Calculations on half-Heusler ScNiSb (F-43m) with r²SCAN with spin-orbit coupling yield a split-off energy Δ0 at the VBM in r²SCAN of 0.104 eV, a VBM spin splitting (r2SCAN) of 0.000 meV, a r2SCAN spin splitting at the conduction band minimum of 3 meV, an αR (CBM, r2SCAN) of 0.14 eV Å and a fraction of the CBM spin texture along a single axis (r2SCAN) of 50 %.
With r²SCAN+U, with Eu²⁺ and U = 5 eV, we obtain for NaEuCl3 (R3c) a lowest-lying empty 4f level position calculated with r2SCAN + Hubbard U of 12.4 eV and a position of the highest occupied 4f level (r2SCAN+U) of 2.1 eV.
Calculations on Sc2ClF5 (Amm2) with r²SCAN+rVV10 yield a formation energy of -3.9 eV per atom.
Measurements on KLi2BO3 (Pnma) find a density of 2.25 g/cm³ (single crystal, calculated from the measured cell, X-ray diffraction). With r2SCAN meta-GGA, we obtain for KLi2BO3 (Pnma) a density of 2.28 g/cm^3, an energy above the convex hull of competing phases of -4 meV/atom and a cohesive energy Ec of 5.00 eV per atom.
Calculations on NbAuZn (P63/mmc) with r2SCAN meta-GGA yield an average volume per atom of 16 Å^3/atom.
With r2SCAN meta-GGA, we obtain for SrLa4Sb4Se (I4/mmm) a density of 5.80 g/cm^3, an energy above the convex hull of competing phases of 24 meV/atom, a cohesive energy Ec of 4.70 eV per atom and a density of states at the Fermi level of 0.023 per eV per atom.
With HSE06 hybrid DFT, we obtain for Sr2SiO3(CO3) (P21) a calculated smallest valence-to-conduction band separation at the same k-point of 6.33 eV.
With G0W0 from HSE06, we obtain for InVF3 (R-3) (start: HSE06) a G0W0 quasiparticle band gap with an HSE06 starting point of 3.04 eV, a spin-conserving Eg^dir (G0W0/HSE06) of 3.12 eV, a spin splitting of the conduction band edge (HSE06+G0W0) of 0.00 eV and a VBM spin splitting (G0W0, HSE06 starting point) of 0.00 eV.
Calculations on Heusler Co2MnSb (Fm-3m) (transition: Curie) with r²SCAN linear response, Monte Carlo yield a TC (linear response) of 1304 K.
With r²SCAN+U, with Sm³⁺ and U = 8 eV, we obtain for SmMgSn2 (P4/mmm) (U: 8, valence: 3) a position of the highest occupied 4f level (r2SCAN+U) of -8.2 eV and a lowest-lying empty 4f level position calculated with r2SCAN + Hubbard U of 1.0 eV.
With r2SCAN meta-GGA, we obtain for GdWNiB6 (Imm2) a formation energy of -0.4 eV per atom.
Calculations on ZrFe2Si2 (Pbcm) with r2SCAN meta-GGA yield an average volume per atom of 13 Å^3/atom.
Calculations on Y2Ni2Sn (Immm) with r2SCAN meta-GGA yield a shear modulus G of 33.8 GPa and an elastic modulus of 91 GPa.
Calculations on NbI2Br3 (P63/mmc) with optB86b-vdW yield a density of 3.99 g/cm^3 and an energy above the convex hull of competing phases of 86 meV/atom.
Calculations on Cs2Pb2(CO3)2(O2) (C2/m) with r2SCAN meta-GGA yield a calculated smallest valence-to-conduction band separation at the same k-point of 2.83 eV.
Calculations on KGaO2 (P212121) with r2SCAN meta-GGA yield a calculated E_gap of 3.9 eV.